First-principles data

Co3Si (I4/mmm) by EV93 → magnetic moment 0.74 Bohr magnetons per atom